m-zirconium oxide, Si–Ge defect pair (Si_Zr–Ge_Zr), charge +1, C1 symmetry
functional: HSE06 at r²SCAN's lattice
mean distance from Si to 4 O neighbours (for the defect's Si): 1.655 Å

indium gallium zinc oxide (P2/m, #10), Li–F defect pair (Li_Zn–F_O), with its cations ordered, on the O site with 3 In + 1 Zn neighbours at a mean 2.12 Å, net spin 2 μB at charge +2 and 1 μB at charge +1
functional: HSE06 hybrid DFT
remark: one charge would lose its carrier to a band; from an extrapolated curve; such values missed their lab check
relaxation energy (charge +2, from the geometry of charge +1): 0.89 eV
Huang Rhys factor (charge +2, from the geometry of charge +1): 27

anatase TiO2 co-doped with 2 In and 1 W on Ti sites per 16 formula units, lowest arrangement found, stress-free, space group C2, the ideal anatase cell's axes a ≤ b
functional: DFT-LDA
remark: not checked against measurements; the cell is polar, so this may be a frozen ferroelectric's response; includes local shifts around the defects
ionic polarization from formal charges: 1.0 μC/cm²

α-cristobalite SiO2(101) surface with 4.9 single silanol groups per nm², band of the torsion of OH bonded to Hf (one mode per cell) at the reacting site before the step Hf-O-H* + ZnEt2 → Hf-O-ZnEt* + C2H6 (earlier: HfCl4 binds at O-H and loses Cl as HCl, then H2O replaces the grafted group's Cl with OH, releasing HCl (three times)), 1.6 nm² cell
functional: r²SCAN+rVV10
remark: such values missed their lab check in r2SCAN+rVV10; less sure, as it couples to atoms that were held
harmonic wavenumber: 429 cm-1
harmonic wavenumber with D in place of H: 328 cm-1

amorphous In-Ga-Zn-O (In:Ga:Zn = 1:4:1), O atom (bonded to 1 In, 1 Ga and 1 Zn; 3.79 Å from the defect) at an O vacancy (charge +2; the missing O was bonded to 2 Ga and 1 Zn; nearest metals Ga at 1.9 Å, Zn at 2.1 Å, Ga at 2.6 Å, Ga at 3.4 Å and Ga at 3.4 Å)
functional: LAK on r²SCAN geometries
remark: such values missed their lab check; a learned potential made the glass; includes a lasting rearrangement of the glass; the sign means little, as η is near 1
quadrupole coupling C_Q of ¹⁷O: -4.96 MHz

gas-phase reaction SiH2I2 + CH3CH(CH3)OH → SiH2IOCH(CH3)2 + HI
functional: ωB97X-D3(BJ)
activation entropy at 298 K and 1 bar (from separated reactants, singlet path): -186.5 J/(mol K)
zero-point contribution to the activation enthalpy (from separated reactants, singlet path): 4.0 kJ/mol

reaction Rh(cyclo[CH2CH2CHCHCH2CHCHCH])(EtCp)* → Rh(EtCp)* + cyclo[CH2CH2CHCHCH2CHCHCH]* on Rh(100)
functional: harmonic transition-state theory on RPBE//rev-vdW-DF2
remark: close to its periodic image, so may depend on the cell's size; the barrier may be far too high, as the path may not begin at the reactant's lowest pose; the path may not begin at the reactant's pose; DFT didn't follow the whole path; the saddle is mainly another motion than the bond's breaking
log10 of the backward rate constant in s⁻¹ (300 °C, per site at unit coverages): -6.2

an As dangling bond (backed by one As, one Ga and one In) with added S near the interface of Al2O3 on As-terminated In0.5Ga0.5As(001), 0.9 Å into the In0.5Ga0.5As from interface 1, the upper As-terminated (001) face of In0.5Ga0.5As against Al2O3
functional: HSE06 hybrid DFT
remark: one site in one model; the site was built around H, so may be tight; a lower structure may be missing; the passivant also bonds to other atoms; includes a wider rearrangement of the stack; not checked against measurements
binding energy (positive if bound) relative to a free S atom (charge +1 before and after): 3.53 eV

bixbyite indium sesquioxide (Ia-3, #206), Rh-on-In substitution, charge +1, spin 1/2, on the In site with 6 O at a mean 2.18 Å, about Ci symmetry, nucleus: In with 6 O at 2.13 to 2.27 Å, 3.34 Å from the atom with the most spin, mean of 2 alike
functional: DD-PBE0 on HSE06 geometries
quadrupole coupling eQVzz/h of ¹¹⁵In: 157 MHz
net spin on the atom (in its Voronoi cell): -0.001 electrons

rhombohedral bismuth triselenide, Hf-on-Bi substitution
functional: DD-RSH-CAM + a hydrogenic model with r²SCAN's band mass
remark: spin-orbit coupling matters here, and is left out; less sure for a partly filled d or f shell; this method missed its lab check
transition level above valence band (+1/0): 0.75 eV
transition level below conduction band (+1/0): 0.00 eV

bare silicon (001) surface with a 2×1 reconstruction, band of the bend of SiH bonded to Ge and two Si (2 modes per cell) at the reacting site after the step Ge2H6(g) → Ge2H5* + H* (at the two atoms of one dimer (bare Si and bare Ge)), 2.4 nm² cell
functional: DFT (PBEsol)
remark: not checked against measurements; the product may have lower forms; rough, from few k-points
infrared intensity (per cell, summed over both in-plane directions): 570 km/mol

Hf diffusion along the (10-11)[1-210] symmetric tilt grain boundary in hcp Ru
functional: r2SCAN meta-GGA
remark: this method missed its lab check
migration barrier of the pair of substitutional Hf and a vacancy on Ru sites (along [1-210]): 2.09 eV
migration barrier of the pair of substitutional Hf and a vacancy on Ru sites (along [10-1-2]): 2.91 eV

CF3C(O)2CC(CF3)O* dissociation to CF3C(O)CC(CF3)O* + O* at the (100) surface of iridium
functional: rev-vdW-DF2
remark: this method missed its lab check
activation barrier from the adsorbed reactant: 0.26 eV

Nb4N3 (I4/mmm, #139), interstitial F, another low site, F next to 6 Nb and 5 N, 1.90 Å from the nearest ideal Nb site
functional: r2SCAN meta-GGA
remark: rough, from a coarse k-mesh
relaxation volume: 6.9 Å³

gas-phase protolysis Ti(CH3)2Cp2 + HI → Ti(CH3)Cp2I + CH4
functional: PW6B95-D3(BJ)//ωB97X-D3(BJ)
remark: the same calculation in ωB97M-V missed its lab check on transition metals' reaction enthalpies
reaction enthalpy at 298 K: -196.1 kJ/mol

adsorbed Al(CH3)3 on IrAl(110) (mixed Al/Ir termination, PF3 precoverage 2.9 nm⁻²), 1.02 nm² cell
functional: RPBE//rev-vdW-DF2
remark: the same calculation in rev-vdW-DF2 missed its lab check on clean surfaces; a bond is so stretched that an adsorbate may be little more than its pieces; an adsorbed state may be short-lived
adsorption energy (negative if bound): 0.19 eV
change in adsorption energy from the clean surface (positive if weaker): 0.96 eV

BN (F-43m), vacancy of B next to interstitial H, charge 0, spin 1, about C3v symmetry
functional: HSE06 hybrid DFT
remark: such values missed their lab check; not corrected for spin contamination
zero-field splitting D (spin-spin part only): 3733 MHz
size of the zero-field splitting E (spin-spin part only): 0.00 MHz

aluminium nitride, Si–Ge defect pair (Si_Al–Ge_Al), charge +1, spin 1/2, about Cs symmetry, nucleus: Si with 4 N at 1.72 to 1.80 Å, part of the defect, 3.22 Å from the atom with the most spin
functional: HSE06 hybrid DFT
remark: this charge is never the stable one; the isotropic part lacks core polarization
isotropic ²⁹Si hyperfine coupling a: -0.84 MHz
axial ²⁹Si hyperfine coupling b (A∥ = a + 2b): -3.22 MHz

aluminium arsenide, Te–C defect pair (Te_As–C_As), charge 0, Cs symmetry, local vibrational mode: the 3rd highest of 13 found about its light atoms, mainly a stretch of Al-C
functional: PBEsol at r²SCAN's lattice
remark: further local modes may be missing
harmonic wavenumber (64-site cell, one k-point): 610 cm-1

ordered Hf0.5Zr0.5O2 (Pc, #7), Ti–Al defect pair (Ti_Hf–Al_Zr), polar orthorhombic phase, Hf and Zr in alternate (001) planes, charge -2, spin 1/2, about C1 symmetry, nucleus: Ti with 6 O at 2.02 to 2.20 Å, part of the defect and with the most spin
functional: HSE06 hybrid DFT
remark: not checked against measurements
quadrupole coupling eQVzz/h of ⁴⁷Ti: 51.0 MHz
field-gradient asymmetry η: 0.21

the aqueous cleavage of the Mo-O bond of MoO2(OH)-OMoO2OH (a cluster model of MoO3) by acid hydrolysis with H3O⁺, no further explicit waters, etchant at 1 mol/L, hydrolysis
functional: ωB97M-V/C-PCM//B3LYP-D4
remark: this method missed its lab check; the change with temperature is unreliable; rough, as its top isn't a saddle; the metal has fewer neighbors than in many solids, so may react far more easily than its film; the metal may hold too few waters; with so few waters the barrier may be far off; ωB97M-V's barriers on metals are below measured ones; forms with a further bridge, which can be much lower, were left out
log10 of the Eyring rate per bond in s⁻¹ (80 °C, 1 mol/L of etchant): 0.0
log10 of the Eyring rate per bond in s⁻¹ (160 °C, 1 mol/L of etchant): 1.1

amorphous In-Ga-Zn-O (In:Ga:Zn = 1:1:4), Zn atom (bonded to 4 O; 3.37 Å from the defect) at interstitial H (charge -1; as H on metal; nearest metals In at 1.8 Å, In at 2.1 Å, Zn at 2.2 Å, Zn at 2.4 Å and Zn at 3.2 Å)
functional: r2SCAN meta-GGA
remark: not checked against measurements; a learned potential made the glass; usually not the lowest form at this charge; without the cell's charged background, about 0.2 eV higher per unit of positive charge; with the core hole its sign may differ
initial-state Zn 1s binding-energy shift (relative to its element's mean in the defect-free film): -0.29 eV
initial-state Zn 1s binding-energy shift (relative to the same atom without the defect): -0.14 eV

Ga-Zn-O in the amorphous phase (Ga:Zn at. ratio 1:1), O atom (bonded to 1 Ga and 2 Zn at 1.81 to 1.96 Å), defect-free, quenched sample 3
functional: r²SCAN with semicore states
remark: such values missed their lab check; a learned potential made the glass
quadrupole coupling C_Q of ¹⁷O: 4.99 MHz

ordered AlSb0.125As0.875 (F-43m, #216), interstitial H, an ordered alloy
functional: r2SCAN meta-GGA
Bader charge of the H atom (defect charge +1): -0.45 e
Bader charge of the H atom (defect charge -1): -0.81 e

bulk TiO2 (P42/mnm), etch reaction TiO2(s) + 4 iPrOH(g) → Ti(OiPr)4(g) + 2 H2O(g)
functional: rev-vdW-DF2//r²SCAN+rVV10
remark: only r2SCAN+rVV10 has a lab check's verdict
overall reaction energy per atom removed: 0.48 eV

amorphous Si3N4 surface terminated with 4.3 NH2 and 4.3 NH per nm², etch step (*N)2(*NH)SiF + HF(g) + HF(g) → (*N)2SiF2 + *NH2 + HF(g) (HF breaking the Si-N back bond (to *NH), with a second HF as the proton's relay), at the Si that starts bonded to F at 1.61, N at 1.70, N at 1.78 and N at 1.82 Å, whose 1.70 Å bond breaks, 1.16 nm² cell
functional: r²SCAN+rVV10
remark: this method missed its lab check on barriers; a higher saddle may lie on the way; a proton is already shared or passed in the adsorbed state; its edge-sharing tetrahedra may be unusually reactive; one patch of a glass that a learned potential made; one site of one small amorphous model; the path runs on past a lower adduct; the saddle covers only a later part of the step; the surface is metastable, as it has a lower form
activation barrier (from the adsorbed state): 2.36 eV
overall barrier (largest rise from any state to a later one, desorption included): 2.97 eV

an O vacancy near the interface of HfO2/SiO2 on Si(001), 1.7 Å into the amorphous SiO2 from interface 3, the second interface of SiO2 with HfO2, at a site bonded to 2 Si
functional: HISS
remark: one site in one model; a metastable level in HSE06; not converged with the cell's size; the same calculation in HSE06 missed its lab check
transition level above valence band of Si (+2/+1): 1.09 eV

gas-phase reaction RuHCl3 + H2 → RuH2Cl2 + HCl
functional: ωB97M-V//ωB97X-D3(BJ)
remark: this method missed its lab check on activation energies; a ground state's spin is unsure
activation enthalpy at 298 K (from separated reactants, singlet path): 57.6 kJ/mol

molybdenum mononitride (Pnma, #62), Pt-on-N substitution
functional: r2SCAN meta-GGA
Bader charge of Pt: -0.98 e
magnetic moment of Pt: 0 μB
relaxation volume: 15.3 Å³
shortest Pt-Mo distance: 2.41 Å
shortest Pt-N distance: 2.87 Å

bare Mo(110), O atom (bonded to C; one of 3 alike) of intact adsorbed Cr(CO)6, coverage 0.89 per nm²
functional: r²SCAN on r²SCAN+rVV10 geometries
Bader charge of O (ground state): -1.14 e
range of the initial-state O 1s shifts over the like atoms (highest less lowest): 0.05 eV

excess Tl atom dissolved in fluorosilicate glass (SiOF) at 7% F, charge +3, Fermi level at mid-gap, mean over cells' lowest sites
functional: r²SCAN+rVV10 on r²SCAN geometries
remark: not checked against measurements; the glass is a bond-switching model
solution energy (against bulk Tl): 9.50 eV
solution energy (against a free Tl atom): 7.15 eV

Al(C2H5)(CH3O) adsorbate on D0₂₃-type ZrAl3(110), Al termination
functional: rev-vdW-DF2
C-O bond length within the adsorbate: 1.44 Å